DFT results

1. Ga DB backed by three As atoms near the GaAs(110)/HfO₂ interface, 1.0 Å into the GaAs from interface 2, the lower (110) face of GaAs against HfO2, total charge +1, reaction: Ga-H + H on an anion → bare Ga + H2: HISS (remark: one path at one site in one model; the reactants have a lower arrangement; not checked against measurements) E_initial w.r.t. isolated dangling bond (q = 0) + H₂(g) + hole at the GaAs VB edge -0.77 eV